Relaxed structures from a DFT study of NiCp(NO) adsorbed on Ni-terminated δ-Ni2Si(100) (axes b < a < c) precovered with 3.8 Cl per nm²

They can include metastable forms and reference structures, such as a clean host or a free molecule. Learned potentials proposed many of the starting structures, and made any amorphous part.

A slab (C5Cl4H5NNi49OSi24), relaxed in rev-vdW-DF2 with the first 32 atoms held:
89
Lattice="10.2355 0 0 -0.551 10.2207 0 0 0 25" pbc="T T F"
Ni 0.311 1.679 6
Ni 7.85 4.234 6
Ni 5.154 6.789 6
Ni 2.457 9.344 6
Ni 4.737 0.949 6.646
Ni 2.041 3.504 6.646
Ni 9.58 6.059 6.646
Ni 6.883 8.614 6.646
Si 9.008 0.055 6.872
Si 6.311 2.61 6.872
Si 3.615 5.165 6.872
Si 0.918 7.72 6.872
Si 2.542 1.332 7.232
Si -0.155 3.887 7.232
Si 7.384 6.443 7.232
Si 4.687 8.998 7.232
Ni 8.507 2.226 7.459
Ni 5.81 4.782 7.459
Ni 3.114 7.337 7.459
Ni 0.417 9.892 7.459
Ni 6.777 0.401 8.104
Ni 4.081 2.956 8.104
Ni 1.384 5.511 8.104
Ni 8.923 8.067 8.104
Ni 0.762 2.154 8.508
Ni 8.3 4.709 8.508
Ni 5.604 7.264 8.508
Ni 2.907 9.819 8.508
Ni 9.268 0.329 9.154
Ni 6.571 2.884 9.154
Ni 3.874 5.439 9.154
Ni 1.178 7.994 9.154
Si 4.989 1.233 9.27
Si 9.828 6.317 9.271
Si 2.299 3.781 9.365
Si 7.154 8.884 9.358
Si 3.379 7.579 9.738
Si 8.737 2.464 9.794
Si 6.022 5.032 9.802
Ni 4.944 9.261 9.847
Si 0.657 10.156 9.758
Ni 2.777 1.605 9.905
Ni 0.09 4.139 9.924
Ni 7.62 6.7 9.909
Ni 7.204 0.81 10.614
Ni 4.447 3.457 10.63
Ni 1.921 5.926 10.601
Ni 9.346 8.577 10.622
Ni 0.342 1.673 11.042
Ni 7.873 4.282 11.007
Ni 2.456 9.317 10.981
Ni 5.179 6.882 11.053
Ni 4.684 0.909 11.457
Ni 9.541 6.013 11.485
Ni 1.998 3.481 11.641
Ni 6.994 8.577 11.661
Si 0.936 7.665 11.804
Si 6.215 2.559 12.017
Si 8.98 0.027 12.116
Si 4.819 8.984 12.107
Si 2.525 1.333 12.235
Ni 8.435 2.194 12.278
Si -0.158 3.872 12.281
Ni 5.749 4.776 12.29
Si 3.489 5.066 12.33
Si 7.428 6.43 12.277
Ni 0.472 9.847 12.43
Ni 3.123 7.333 12.552
Ni 6.626 0.456 13.039
Ni 4.113 2.843 13.04
Ni 1.256 5.597 12.958
Ni 9.192 7.814 13.116
Ni 3.045 9.725 13.381
Cl 9.342 3.043 14.24
N 2.984 8.076 14.219
Cl 6.644 5.735 14.259
Cl 9.649 9.668 14.445
Cl -0.009 6.372 14.635
C 6.232 1.504 14.88
C 5.199 2.56 14.869
C 5.58 0.263 15.023
C 3.934 1.942 14.984
C 4.124 0.484 15.055
H 7.272 1.697 15.146
H 5.418 3.596 15.123
H 3.02 2.431 15.326
O 2.97 7.692 15.344
H 5.5 9.554 15.348
H 2.966 10.142 15.774

A slab (C5Cl4H5NNi49OSi24), relaxed in rev-vdW-DF2 with the first 32 atoms held:
89
Lattice="10.2355 0 0 -0.551 10.2207 0 0 0 25" pbc="T T F"
Ni 0.311 1.679 6
Ni 7.85 4.234 6
Ni 5.154 6.789 6
Ni 2.457 9.344 6
Ni 4.737 0.949 6.646
Ni 2.041 3.504 6.646
Ni 9.58 6.059 6.646
Ni 6.883 8.614 6.646
Si 9.008 0.055 6.872
Si 6.311 2.61 6.872
Si 3.615 5.165 6.872
Si 0.918 7.72 6.872
Si 2.542 1.332 7.232
Si -0.155 3.887 7.232
Si 7.384 6.443 7.232
Si 4.687 8.998 7.232
Ni 8.507 2.226 7.459
Ni 5.81 4.782 7.459
Ni 3.114 7.337 7.459
Ni 0.417 9.892 7.459
Ni 6.777 0.401 8.104
Ni 4.081 2.956 8.104
Ni 1.384 5.511 8.104
Ni 8.923 8.067 8.104
Ni 0.762 2.154 8.508
Ni 8.3 4.709 8.508
Ni 5.604 7.264 8.508
Ni 2.907 9.819 8.508
Ni 9.268 0.329 9.154
Ni 6.571 2.884 9.154
Ni 3.874 5.439 9.154
Ni 1.178 7.994 9.154
Si 4.988 1.22 9.315
Si 2.296 3.768 9.325
Si 9.822 6.316 9.344
Si 7.134 8.879 9.315
Si 0.67 10.159 9.71
Si 8.749 2.466 9.794
Si 6.052 5.033 9.782
Si 3.353 7.596 9.774
Ni 2.782 1.596 9.93
Ni 0.075 4.123 9.923
Ni 7.625 6.703 9.941
Ni 4.933 9.257 9.906
Ni 1.79 5.923 10.505
Ni 7.186 0.871 10.572
Ni 4.521 3.406 10.574
Ni 9.361 8.557 10.598
Ni 7.927 4.299 10.992
Ni 5.21 6.842 11.039
Ni 0.363 1.613 11.08
Ni 2.418 9.417 11.071
Ni 4.691 0.898 11.54
Ni 1.989 3.452 11.568
Ni 9.536 6.059 11.617
Ni 6.858 8.602 11.562
Si 0.883 7.71 11.827
Si 8.989 0.016 11.964
Si 3.58 5.1 12.006
Si 6.23 2.531 12.075
Ni 3.085 7.311 12.181
Si 2.495 1.292 12.287
Ni 8.457 2.199 12.27
Si -0.155 3.901 12.306
Ni 5.801 4.738 12.256
Si 4.645 8.934 12.252
Si 7.4 6.488 12.352
Ni 0.413 9.835 12.644
Ni 6.735 0.381 12.92
Ni 4.062 2.939 12.928
Ni 1.44 5.477 12.899
Ni 8.878 8.137 13.055
Ni 0.941 7.452 14.079
Cl 9.264 3.075 14.263
Cl 6.548 5.583 14.26
Cl 5.09 9.433 14.488
Cl 3.141 1.884 14.604
N 1.452 5.806 14.649
H 7.908 10.155 14.6
C 8.79 9.518 14.674
C -0.079 10.049 14.665
H 0.656 0.9 14.761
C 8.797 8.213 15.223
C 0.738 9.067 15.383
H 7.914 7.652 15.522
O 1.601 5.25 15.691
C -0.089 7.962 15.733
H 1.731 9.287 15.776
H 0.143 7.202 16.479

A slab (C5Cl4H5NNi49OSi24), relaxed in rev-vdW-DF2 with the first 32 atoms held:
89
Lattice="10.2355 0 0 -0.551 10.2207 0 0 0 25" pbc="T T F"
Ni 0.311 1.679 6
Ni 7.85 4.234 6
Ni 5.154 6.789 6
Ni 2.457 9.344 6
Ni 4.737 0.949 6.646
Ni 2.041 3.504 6.646
Ni 9.58 6.059 6.646
Ni 6.883 8.614 6.646
Si 9.008 0.055 6.872
Si 6.311 2.61 6.872
Si 3.615 5.165 6.872
Si 0.918 7.72 6.872
Si 2.542 1.332 7.232
Si -0.155 3.887 7.232
Si 7.384 6.443 7.232
Si 4.687 8.998 7.232
Ni 8.507 2.226 7.459
Ni 5.81 4.782 7.459
Ni 3.114 7.337 7.459
Ni 0.417 9.892 7.459
Ni 6.777 0.401 8.104
Ni 4.081 2.956 8.104
Ni 1.384 5.511 8.104
Ni 8.923 8.067 8.104
Ni 0.762 2.154 8.508
Ni 8.3 4.709 8.508
Ni 5.604 7.264 8.508
Ni 2.907 9.819 8.508
Ni 9.268 0.329 9.154
Ni 6.571 2.884 9.154
Ni 3.874 5.439 9.154
Ni 1.178 7.994 9.154
Si 4.991 1.236 9.312
Si 9.83 6.318 9.294
Si 7.147 8.883 9.304
Si 2.296 3.781 9.375
Si 3.376 7.58 9.716
Si 8.733 2.467 9.788
Si 6.018 5.02 9.806
Ni 4.948 9.261 9.846
Si 0.659 10.152 9.762
Ni 2.78 1.595 9.941
Ni 0.085 4.146 9.933
Ni 7.607 6.691 9.894
Ni 7.217 0.824 10.632
Ni 4.458 3.433 10.629
Ni 1.896 5.971 10.61
Ni 9.329 8.523 10.566
Ni 0.35 1.747 11.041
Ni 7.878 4.275 11.013
Ni 2.531 9.299 10.98
Ni 5.118 6.839 11.082
Ni 4.717 0.907 11.524
Ni 9.503 6.034 11.52
Ni 1.991 3.533 11.646
Ni 6.932 8.586 11.56
Si 0.882 7.679 11.854
Si 9.042 0.027 11.999
Si 6.214 2.521 12.101
Si 4.756 8.955 12.091
Si 7.356 6.412 12.236
Ni 0.482 9.871 12.204
Si 2.521 1.373 12.275
Ni 8.432 2.18 12.304
Si -0.178 3.886 12.301
Ni 5.745 4.732 12.296
Si 3.493 5.126 12.297
Ni 3.066 7.363 12.626
Ni 4.052 2.914 13.033
Ni 1.23 5.609 12.985
Ni 8.985 8.007 13.027
Ni 6.648 0.356 13.127
Ni 3.042 9.762 13.443
Cl 6.617 5.723 14.24
Cl 9.281 3.034 14.271
N 2.842 8.107 14.268
Cl -0.103 6.611 14.54
Cl 7.58 9.243 14.474
C 5.035 2.535 14.838
C 5.84 1.298 14.865
C 3.666 2.189 14.984
C 4.915 0.218 15.126
H 5.465 3.507 15.079
C 3.578 0.725 15.152
H 6.831 1.315 15.328
H 2.878 2.865 15.32
O 2.74 7.788 15.408
H 4.684 9.469 15.505
H 2.754 0.246 15.684

A slab (C5Cl4H5NNi49OSi24), relaxed in rev-vdW-DF2 with the first 32 atoms held:
89
Lattice="10.2355 0 0 -0.551 10.2207 0 0 0 25" pbc="T T F"
Ni 0.311 1.679 6
Ni 7.85 4.234 6
Ni 5.154 6.789 6
Ni 2.457 9.344 6
Ni 4.737 0.949 6.646
Ni 2.041 3.504 6.646
Ni 9.58 6.059 6.646
Ni 6.883 8.614 6.646
Si 9.008 0.055 6.872
Si 6.311 2.61 6.872
Si 3.615 5.165 6.872
Si 0.918 7.72 6.872
Si 2.542 1.332 7.232
Si -0.155 3.887 7.232
Si 7.384 6.443 7.232
Si 4.687 8.998 7.232
Ni 8.507 2.226 7.459
Ni 5.81 4.782 7.459
Ni 3.114 7.337 7.459
Ni 0.417 9.892 7.459
Ni 6.777 0.401 8.104
Ni 4.081 2.956 8.104
Ni 1.384 5.511 8.104
Ni 8.923 8.067 8.104
Ni 0.762 2.154 8.508
Ni 8.3 4.709 8.508
Ni 5.604 7.264 8.508
Ni 2.907 9.819 8.508
Ni 9.268 0.329 9.154
Ni 6.571 2.884 9.154
Ni 3.874 5.439 9.154
Ni 1.178 7.994 9.154
Si 4.995 1.218 9.294
Si 2.289 3.766 9.294
Si 9.834 6.327 9.31
Si 7.144 8.895 9.386
Si 3.366 7.611 9.741
Si 8.749 2.466 9.785
Si 6.051 5.043 9.763
Si 0.636 10.137 9.774
Ni 2.783 1.585 9.899
Ni 0.09 4.141 9.91
Ni 7.622 6.699 9.894
Ni 4.938 9.263 9.916
Ni 1.838 5.995 10.544
Ni 7.252 0.812 10.585
Ni 4.529 3.43 10.579
Ni 9.279 8.488 10.589
Ni 0.376 1.766 11.047
Ni 7.861 4.27 11.022
Ni 5.129 6.793 11.061
Ni 2.484 9.331 11.078
Ni 4.656 0.984 11.523
Ni 2.075 3.489 11.551
Ni 9.594 5.996 11.558
Ni 6.829 8.549 11.657
Si 6.271 2.592 11.947
Si 3.597 5.152 11.941
Si 0.886 7.674 11.971
Si 7.397 6.384 12.173
Si 4.607 9.011 12.193
Ni 0.349 9.874 12.157
Si 8.348 10.159 12.245
Si 2.483 1.31 12.267
Ni 8.485 2.179 12.272
Si -0.088 3.886 12.283
Ni 5.807 4.784 12.465
Ni 3.11 7.341 12.535
Ni 6.596 0.48 12.937
Ni 1.45 5.525 12.948
Ni 4.1 3.004 13.055
Ni 8.964 7.936 13.058
Cl 9.339 3.129 14.254
Ni 7.342 9.293 14.31
Cl 2.821 1.673 14.456
Cl 5.409 4.167 14.589
Cl 2.529 6.542 14.618
N 6.563 0.236 14.699
H 9.054 5.943 14.747
C 8.746 6.978 14.896
H 0.479 8.074 14.977
C 9.628 8.099 15.058
C 7.475 7.344 15.51
H 6.607 6.688 15.572
O 5.983 0.615 15.665
C 8.901 9.127 15.769
H 9.335 10.066 16.111
C 7.624 8.595 16.16
H 6.913 9.056 16.843

A slab (C5Cl4H5NNi49OSi24), relaxed in rev-vdW-DF2 with the first 32 atoms held:
89
Lattice="10.2355 0 0 -0.551 10.2207 0 0 0 25" pbc="T T F"
Ni 0.311 1.679 6
Ni 7.85 4.234 6
Ni 5.154 6.789 6
Ni 2.457 9.344 6
Ni 4.737 0.949 6.646
Ni 2.041 3.504 6.646
Ni 9.58 6.059 6.646
Ni 6.883 8.614 6.646
Si 9.008 0.055 6.872
Si 6.311 2.61 6.872
Si 3.615 5.165 6.872
Si 0.918 7.72 6.872
Si 2.542 1.332 7.232
Si -0.155 3.887 7.232
Si 7.384 6.443 7.232
Si 4.687 8.998 7.232
Ni 8.507 2.226 7.459
Ni 5.81 4.782 7.459
Ni 3.114 7.337 7.459
Ni 0.417 9.892 7.459
Ni 6.777 0.401 8.104
Ni 4.081 2.956 8.104
Ni 1.384 5.511 8.104
Ni 8.923 8.067 8.104
Ni 0.762 2.154 8.508
Ni 8.3 4.709 8.508
Ni 5.604 7.264 8.508
Ni 2.907 9.819 8.508
Ni 9.268 0.329 9.154
Ni 6.571 2.884 9.154
Ni 3.874 5.439 9.154
Ni 1.178 7.994 9.154
Si 4.984 1.22 9.306
Si 9.837 6.33 9.306
Si 7.134 8.881 9.288
Si 2.302 3.769 9.386
Si 8.752 2.482 9.743
Si 6.048 5.038 9.769
Si 3.342 7.569 9.774
Si 0.656 10.141 9.776
Ni 2.774 1.581 9.94
Ni 0.089 4.137 9.889
Ni 7.627 6.705 9.901
Ni 4.926 9.257 9.89
Ni 4.456 3.412 10.539
Ni 7.247 0.88 10.597
Ni 1.793 5.886 10.594
Ni 9.356 8.523 10.565
Ni 0.309 1.72 11.03
Ni 2.51 9.409 11.031
Ni 7.903 4.208 11.066
Ni 5.199 6.855 11.085
Ni 9.516 6.032 11.531
Ni 6.837 8.646 11.52
Ni 4.791 0.895 11.551
Ni 2.022 3.433 11.673
Si 8.969 0.018 12.009
Si 6.332 2.569 11.969
Si 0.834 7.65 12.012
Si -0.175 3.87 12.174
Ni 5.784 4.758 12.167
Si 3.544 5.098 12.168
Si 7.319 6.426 12.228
Ni 3.059 7.303 12.167
Si 2.616 1.267 12.295
Si 4.648 8.964 12.258
Ni 0.381 9.845 12.282
Ni 8.534 2.218 12.535
Ni 4.222 2.858 12.926
Ni 8.853 8.065 12.909
Ni 6.835 0.424 13.081
Ni 1.265 5.52 13.056
Cl 1.81 0.445 14.27
Ni 2.914 4.232 14.322
Cl 4.971 9.305 14.448
Cl 7.709 6.968 14.484
Cl 8.008 1.687 14.652
N 4.047 2.873 14.698
H 9.554 5.033 14.814
C 0.399 5.091 14.938
H 0.771 7.316 14.879
C 1.163 6.305 14.982
C 1.18 4.066 15.616
O 4.362 2.246 15.657
C 2.412 6.005 15.651
H 0.828 3.053 15.809
H 3.193 6.734 15.86
C 2.347 4.674 16.172
H 3.039 4.224 16.881

A slab (Cl4Ni48Si24), relaxed in rev-vdW-DF2 with the first 32 atoms held:
76
Lattice="10.2355 0 0 -0.551 10.2207 0 0 0 25" pbc="T T F"
Ni 0.311 1.679 6
Ni 7.85 4.234 6
Ni 5.154 6.789 6
Ni 2.457 9.344 6
Ni 4.737 0.949 6.646
Ni 2.041 3.504 6.646
Ni 9.58 6.059 6.646
Ni 6.883 8.614 6.646
Si 9.008 0.055 6.872
Si 6.311 2.61 6.872
Si 3.615 5.165 6.872
Si 0.918 7.72 6.872
Si 2.542 1.332 7.232
Si -0.155 3.887 7.232
Si 7.384 6.443 7.232
Si 4.687 8.998 7.232
Ni 8.507 2.226 7.459
Ni 5.81 4.782 7.459
Ni 3.114 7.337 7.459
Ni 0.417 9.892 7.459
Ni 6.777 0.401 8.104
Ni 4.081 2.956 8.104
Ni 1.384 5.511 8.104
Ni 8.923 8.067 8.104
Ni 0.762 2.154 8.508
Ni 8.3 4.709 8.508
Ni 5.604 7.264 8.508
Ni 2.907 9.819 8.508
Ni 9.268 0.329 9.154
Ni 6.571 2.884 9.154
Ni 3.874 5.439 9.154
Ni 1.178 7.994 9.154
Si 9.832 6.317 9.272
Si 4.993 1.226 9.353
Si 2.302 3.77 9.36
Si 7.138 8.889 9.364
Si 8.728 2.473 9.787
Si 6.032 5.021 9.795
Si 3.373 7.577 9.777
Si 0.654 10.149 9.774
Ni 2.784 1.591 9.926
Ni 0.076 4.13 9.922
Ni 7.63 6.701 9.895
Ni 4.933 9.253 9.93
Ni 1.837 5.898 10.545
Ni 7.187 0.871 10.554
Ni 4.495 3.437 10.575
Ni 9.345 8.552 10.605
Ni 0.324 1.688 11.019
Ni 7.883 4.306 10.998
Ni 5.283 6.854 11.019
Ni 2.466 9.389 11.032
Ni 9.555 6.035 11.496
Ni 4.693 0.888 11.583
Ni 1.95 3.486 11.62
Ni 6.972 8.542 11.649
Si 0.964 7.71 11.841
Si 8.955 0.028 12.065
Si 6.179 2.518 12.188
Ni 3.169 7.296 12.17
Si 2.506 1.324 12.252
Ni 8.419 2.208 12.258
Si -0.182 3.899 12.295
Ni 5.738 4.738 12.297
Si 3.481 5.057 12.292
Si 7.432 6.403 12.282
Si 4.74 8.952 12.267
Ni 0.415 9.875 12.391
Ni 6.749 0.348 12.888
Ni 4.006 2.884 12.916
Ni 1.285 5.636 12.941
Ni 9.181 7.828 13.115
Cl 9.304 3.06 14.217
Cl 6.676 5.663 14.236
Cl 9.622 9.7 14.406
Cl 0.058 6.428 14.626
